(0001) Sc4IrNi2 surface in No. 166, film 21.5 angstroms in thickness by HSE06 hybrid DFT => calculated band gap 0.00 eV
Ag2Ga2Te3Se in Fmm2 by HSE06 hybrid DFT (remark: doubtful) => calculated band gap 0.48 eV
(101) Ti4IrAu surface in No. 123, film 11.6 angstroms in thickness by GAM => calculated band gap 0.00 eV
Zr2NiS4 in Cm, (010) surface, 9.1 Å film by HSE06 hybrid DFT => calculated band gap 0.99 eV
PbCuF4 in No. 12 by DFT (PBEsol) (remark: doubtful) => calculated band gap 0.68 eV
(11-20) CaAg2S2 surface in No. 164, film 8.3 angstroms in thickness by HSE06 hybrid DFT => calculated band gap 1.93 eV
HfTiGe2Se8 in No. 82 by HSE06 hybrid DFT => calculated band gap 0.00 eV
MgPd2As in Pnma, (001) surface, 11.2 Å film by DFT (PBEsol) => calculated band gap 0.00 eV
LiScPdSn in F-43m by r2SCAN+D3(BJ) => calculated band gap 0.52 eV
(010) PdAgS4 surface in No. 13, film 3.9 angstroms in thickness by HISS => calculated band gap 0.00 eV
(0001) VRh3 surface in No. 194, film 10.7 angstroms in thickness by HSE06 hybrid DFT => calculated band gap 0.00 eV
AlSeCl in P3m1 by HSE06+D3 => calculated band gap 4.63 eV